Calculated properties

Q: What does r²SCAN give for LiSr₂InB₄O₁₀ (P2₁/c, monoclinic)?
A: The field gradient Vzz (Li) is -0.069 ×10²¹ V/m², the field gradient's asymmetry (Li) is 0.51, the quadrupole coupling size (Li) is 0.066 MHz, the highest NQR line (Li) is 0.035 MHz, the field gradient Vzz (In) is -5.22 ×10²¹ V/m² and the field gradient's asymmetry (In) is 0.67.

Q: What does r²SCAN give for La₂YAl₂ (P4/mbm, tetragonal)?
A: The field gradient Vzz (La) is 11.5 ×10²¹ V/m², the field gradient's asymmetry (La) is 0.08, the quadrupole coupling size (La) is 57.1 MHz, the highest NQR line (La) is 12.2 MHz, the field gradient Vzz (Y) is 7.11 ×10²¹ V/m² and the field gradient's asymmetry (Y) is 0.00.

Q: What does r²SCAN give for HfZrPdCu (Amm2, orthorhombic)?
A: The field gradient Vzz (Hf) is 2.79 ×10²¹ V/m², the field gradient's asymmetry (Hf) is 0.58, the quadrupole coupling size (Hf) is 227 MHz, the highest NQR line (Hf) is 47.0 MHz, the field gradient Vzz (Zr) is 1.92 ×10²¹ V/m² and the field gradient's asymmetry (Zr) is 0.57.

Q: What does r²SCAN+U+rVV10 give for K₂AgFeCl₆ (P2₁/c, monoclinic)?
A: The field gradient Vzz (Fe) is -0.50 ×10²¹ V/m² and the field gradient's asymmetry (Fe) is 0.57.

Task: estimate the r²SCAN+U result for Ba₂FePtO₆ (Fm3̄m, cubic).
Answer: field gradient Vzz (Ba) 0.00 ×10²¹ V/m², field gradient Vzz (Fe) 0.00 ×10²¹ V/m², field gradient Vzz (Pt) 0.00 ×10²¹ V/m², field gradient Vzz (O) 13.4 ×10²¹ V/m², field gradient's asymmetry (O) 0.00 and quadrupole coupling size (O) 8.32 MHz

Task: estimate the r²SCAN+U result for In₂VO₅ (Cmcm, orthorhombic).
Answer: field gradient Vzz (In) 10.3 ×10²¹ V/m², field gradient's asymmetry (In) 0.99, quadrupole coupling size (In) 192 MHz, highest NQR line (In) 29.3 MHz, field gradient Vzz (V) 12.2 ×10²¹ V/m² and field gradient's asymmetry (V) 0.10

Task: estimate the r²SCAN result for NaLiSeO₄ (I4̄, tetragonal).
Answer: field gradient Vzz (Na) 1.18 ×10²¹ V/m², field gradient's asymmetry (Na) 0.00, quadrupole coupling size (Na) 2.97 MHz, highest NQR line (Na) 1.49 MHz, field gradient Vzz (Li) 0.066 ×10²¹ V/m² and field gradient's asymmetry (Li) 0.00

Task: estimate the r²SCAN result for Pb₂CrO₄(TeO₃) (P2₁/c, monoclinic).
Answer: field gradient Vzz (Cr) 0.94 ×10²¹ V/m², field gradient's asymmetry (Cr) 0.48, quadrupole coupling size (Cr) 3.42 MHz, highest NQR line (Cr) 1.78 MHz, field gradient Vzz (Te) -48.5 ×10²¹ V/m² and field gradient's asymmetry (Te) 0.10

Q: What does r²SCAN give for Y₄Al₃Sn (Pmm2, orthorhombic)?
A: The field gradient Vzz (Sn) is -6.50 ×10²¹ V/m² and the field gradient's asymmetry (Sn) is 0.00.

Task: estimate the r²SCAN result for SrAu9Zn3 (C2/m).
Answer: field gradient Vzz (Sr) -0.60 ×10²¹ V/m², field gradient's asymmetry (Sr) 0.35, quadrupole coupling size (Sr) 4.45 MHz and highest NQR line (Sr) 0.735 MHz

Task: estimate the r²SCAN result for NaSmP₄O₁₂ (P2₁/c, monoclinic).
Answer: field gradient Vzz (Na) 0.69 ×10²¹ V/m², field gradient's asymmetry (Na) 0.64, quadrupole coupling size (Na) 1.73 MHz and highest NQR line (Na) 0.925 MHz

Q: What does r²SCAN+rVV10 give for NbRuTe (R-3m)?
A: The field gradient Vzz (Ru) is 13.8 ×10²¹ V/m², the field gradient's asymmetry (Ru) is 0.00, the quadrupole coupling size (Ru) is 154 MHz, the highest NQR line (Ru) is 46.1 MHz, the field gradient Vzz (Nb) is 9.02 ×10²¹ V/m² and the field gradient's asymmetry (Nb) is 0.00.

Task: estimate the r²SCAN+rVV10 result for Rb₂LiGaBi₂ (Ibam, orthorhombic).
Answer: field gradient Vzz (Bi) -51.3 ×10²¹ V/m², field gradient's asymmetry (Bi) 0.11, quadrupole coupling size (Bi) 524 MHz and highest NQR line (Bi) 87.2 MHz

Task: estimate the r²SCAN result for USnN (P4/nmm).
Answer: field gradient Vzz (Sn) -16.9 ×10²¹ V/m², field gradient's asymmetry (Sn) 0.00, field gradient Vzz (N) 0.41 ×10²¹ V/m², field gradient's asymmetry (N) 0.00, quadrupole coupling size (N) 0.203 MHz and highest NQR line (N) 0.152 MHz

Q: What does r²SCAN give for Hf₂Co₂Al (Immm, orthorhombic)?
A: The field gradient Vzz (Hf) is -4.33 ×10²¹ V/m², the field gradient's asymmetry (Hf) is 0.26, the quadrupole coupling size (Hf) is 353 MHz, the highest NQR line (Hf) is 75.1 MHz, the field gradient Vzz (Co) is 4.66 ×10²¹ V/m² and the field gradient's asymmetry (Co) is 0.18.

Task: estimate the r²SCAN result for Rb4AuO4 (I4/m).
Answer: field gradient Vzz (Rb) 7.10 ×10²¹ V/m², field gradient's asymmetry (Rb) 0.38, quadrupole coupling size (Rb) 22.9 MHz, highest NQR line (Rb) 11.7 MHz, field gradient Vzz (O) 12.7 ×10²¹ V/m² and field gradient's asymmetry (O) 0.33

Q: What does r²SCAN give for V₃Ru (Cmcm, orthorhombic)?
A: The field gradient Vzz (Ru) is -2.70 ×10²¹ V/m², the field gradient's asymmetry (Ru) is 0.18, the quadrupole coupling size (Ru) is 30.0 MHz and the highest NQR line (Ru) is 8.94 MHz.

Q: What does r²SCAN give for ZnGa₂Sn₂ (P4/mbm, tetragonal)?
A: The field gradient Vzz (Zn) is 7.43 ×10²¹ V/m², the field gradient's asymmetry (Zn) is 0.00, the quadrupole coupling size (Zn) is 21.9 MHz, the highest NQR line (Zn) is 6.57 MHz, the field gradient Vzz (Ga) is -3.11 ×10²¹ V/m² and the field gradient's asymmetry (Ga) is 0.72.

Task: estimate the r²SCAN result for Sc₇Pd₂Te₂ (Imm2, orthorhombic).
Answer: field gradient Vzz (Pd) 12.3 ×10²¹ V/m², field gradient's asymmetry (Pd) 0.47, quadrupole coupling size (Pd) 196 MHz and highest NQR line (Pd) 56.6 MHz

Q: What does r²SCAN+rVV10 give for BaGa₂SnSe₆ (C2/c, monoclinic)?
A: The field gradient Vzz (Ba) is 8.57 ×10²¹ V/m², the field gradient's asymmetry (Ba) is 0.72, the quadrupole coupling size (Ba) is 48.9 MHz, the highest NQR line (Ba) is 26.5 MHz, the field gradient Vzz (Ga) is -3.83 ×10²¹ V/m² and the field gradient's asymmetry (Ga) is 0.32.

Q: What does r²SCAN+rVV10 give for YMnInTe₃ (P2₁/m, monoclinic)?
A: The field gradient Vzz (Y) is 1.03 ×10²¹ V/m², the field gradient's asymmetry (Y) is 0.23, the field gradient Vzz (Mn) is 0.85 ×10²¹ V/m², the field gradient's asymmetry (Mn) is 0.49, the quadrupole coupling size (Mn) is 6.81 MHz and the highest NQR line (Mn) is 1.96 MHz.

Task: estimate the r²SCAN+U result for TlPu₂Cl₆ (C2/m, monoclinic).
Answer: field gradient Vzz (Tl) 1.03 ×10²¹ V/m² and field gradient's asymmetry (Tl) 0.49

Q: What does r²SCAN give for Sm₂CuAs₃O (Pnma, orthorhombic)?
A: The field gradient Vzz (Cu) is 0.67 ×10²¹ V/m², the field gradient's asymmetry (Cu) is 0.06, the quadrupole coupling size (Cu) is 3.57 MHz, the highest NQR line (Cu) is 1.78 MHz, the field gradient Vzz (O) is 0.95 ×10²¹ V/m² and the field gradient's asymmetry (O) is 0.04.

Q: What does r²SCAN+rVV10 give for C₁₂H₈CdN₈S₂ (P1̄, triclinic)?
A: The field gradient Vzz (Cd) is 11.0 ×10²¹ V/m², the field gradient's asymmetry (Cd) is 0.42, the field gradient Vzz (S) is 20.5 ×10²¹ V/m², the field gradient's asymmetry (S) is 0.20, the quadrupole coupling size (S) is 34.4 MHz and the highest NQR line (S) is 17.3 MHz.

Q: What does r²SCAN give for WRuP (Pnma, orthorhombic)?
A: The field gradient Vzz (W) is -16.4 ×10²¹ V/m², the field gradient's asymmetry (W) is 0.28, the field gradient Vzz (Ru) is -2.76 ×10²¹ V/m², the field gradient's asymmetry (Ru) is 0.66, the quadrupole coupling size (Ru) is 30.7 MHz and the highest NQR line (Ru) is 8.58 MHz.

Task: estimate the r²SCAN result for YAgGe2 (P21/m).
Answer: field gradient Vzz (Y) 0.46 ×10²¹ V/m², field gradient's asymmetry (Y) 0.26, field gradient Vzz (Ag) -2.91 ×10²¹ V/m² and field gradient's asymmetry (Ag) 0.18

Task: estimate the r²SCAN result for ZrGa₂ (Imma, orthorhombic).
Answer: field gradient Vzz (Zr) -3.94 ×10²¹ V/m², field gradient's asymmetry (Zr) 0.04, quadrupole coupling size (Zr) 16.8 MHz, highest NQR line (Zr) 5.03 MHz, field gradient Vzz (Ga) 5.72 ×10²¹ V/m² and field gradient's asymmetry (Ga) 0.01

Q: What does r²SCAN give for ZnAl₂Se₂S₂ (C2, monoclinic)?
A: The field gradient Vzz (S) is -8.18 ×10²¹ V/m², the field gradient's asymmetry (S) is 0.18, the quadrupole coupling size (S) is 13.7 MHz and the highest NQR line (S) is 6.90 MHz.

Q: What does r²SCAN+rVV10 give for Tl₃La₃NpS₈ (R3̄m, rhombohedral)?
A: The field gradient Vzz (Tl) is -6.15 ×10²¹ V/m², the field gradient's asymmetry (Tl) is 0.05, the field gradient Vzz (La) is 7.95 ×10²¹ V/m², the field gradient's asymmetry (La) is 0.27, the quadrupole coupling size (La) is 39.6 MHz and the highest NQR line (La) is 8.43 MHz.

Q: What does r²SCAN give for Ta₄Zn₃ (P6/mmm, hexagonal)?
A: The field gradient Vzz (Zn) is 2.50 ×10²¹ V/m², the field gradient's asymmetry (Zn) is 0.04, the quadrupole coupling size (Zn) is 7.39 MHz and the highest NQR line (Zn) is 2.22 MHz.

Task: estimate the r²SCAN result for Gd₂YMg₃Pd₂Au (Amm2, orthorhombic).
Answer: field gradient Vzz (Gd) 3.35 ×10²¹ V/m², field gradient's asymmetry (Gd) 0.79, quadrupole coupling size (Gd) 103 MHz, highest NQR line (Gd) 56.6 MHz, field gradient Vzz (Y) 2.31 ×10²¹ V/m² and field gradient's asymmetry (Y) 0.54

Task: estimate the r²SCAN result for Li₂CN₂ (I4/mmm, tetragonal).
Answer: field gradient Vzz (N) 1.77 ×10²¹ V/m², field gradient's asymmetry (N) 0.00, quadrupole coupling size (N) 0.876 MHz and highest NQR line (N) 0.657 MHz